## ScIn2N3 in P-3m1
PBEsol0 results
computed smallest direct gap: 2.847 eV

## BaCdSn2Te4 in P2/m
GGA-PBEsol results
lowest optical phonon at the zone centre (negative if imaginary): -30.19 cm⁻¹

## ScCuCoGa in F-43m, in the unit cell of ScIrCoGa
WC results
density of states within about 0.2 eV of the Fermi level: 0.763 states/eV per atom
mean Fermi velocity: 3.707 10⁵ m/s
largest spin moment on one atom: 0.000 μB

## InGaO3 in Cmc21
RPA@r2SCAN results
formation energy: -1.93 eV/atom

## YGaN2 in P-4m2
PET-MAD-S 1.6 (machine-learned potential) results
lowest optical phonon at the zone centre (negative if imaginary): 176.7 cm⁻¹

## In2GaBi3 in Cm
HSE results
computed band gap: 0.00 eV

## Al4As3Sb in R3m
MACE-MPA-0 (machine-learned potential) results
lowest optical phonon at the zone centre (negative if imaginary): 49.94 cm⁻¹

## TiMo5Ge2 in P-4m2
MACE-MPA-0 (machine-learned potential) results
shear modulus (Hill average): 106.7 GPa
Young's modulus (Hill average): 279.6 GPa
elastic constant C11: 445.7 GPa
elastic constant C12: 168.9 GPa
elastic constant C13: 150.6 GPa
elastic constant C33: 388.5 GPa